First-principles data

formula	symmetry	theory	result
Hg1 Pd6 Ti1	#123	r2SCAN	EFG V<sub>zz</sub> (Ti) -0.57 ×10²¹ V/m²; EFG asymmetry parameter η at the Ti site 0.00; magnitude of the Ti quadrupole coupling constant 3.43 MHz; highest Ti NQR frequency 0.735 MHz
Ag2 Au3 In2	#12	r2SCAN	imaginary dielectric function ε<sub>2</sub> (interband only) at 0.5 eV 91; imaginary dielectric function ε<sub>2</sub> (interband only) at 0.75 eV 56; imaginary dielectric function ε<sub>2</sub> (interband only) at 1 eV 54; imaginary dielectric function ε<sub>2</sub> (interband only) at 1.25 eV 41; imaginary dielectric function ε<sub>2</sub> (interband only) at 1.5 eV 29; imaginary dielectric function ε<sub>2</sub> (interband only) at 2 eV 15
Zr2Ni9Sn	P4/mmm	r2SCAN	modulus of elasticity in shear 90.9 GPa; Young's modulus of elasticity 235 GPa; transverse contraction ratio 0.29; D<sub>calc</sub> 9.02 g/cm3; incompressibility K 187 GPa; universal anisotropy factor A<sub>U</sub> 0.27
Cl6 Cu2 Fr2 K1	#12	r2SCAN+rVV10	nearest-neighbour bond length d(Cu–Cl) 2.18 Å; nearest-neighbour bond length d(K–Cl) 3.00 Å; nearest-neighbour bond length d(Fr–Cl) 3.54 Å
CaY2Se4	Cmcm	r2SCAN+rVV10	mean Bader basin volume V<sub>Bader</sub> of Ca 14.6 Å3; mean Bader basin volume V<sub>Bader</sub> of Y 15.0 Å3; mean Bader basin volume V<sub>Bader</sub> of Se 35.4 Å3
LaGa	Pm-3m	r2SCAN	Fermi-level density of states 0.41 per eV per atom
Sc4 Zr5	#139	r2SCAN	Sc 3d PDOS at E<sub>F</sub> (states/eV/Sc atom) 1.02; Zr 4d PDOS at E<sub>F</sub> (states/eV/Zr atom) 1.26
NaAcH2F6	C2/c	r2SCAN	volume per atom 12 A^3/atom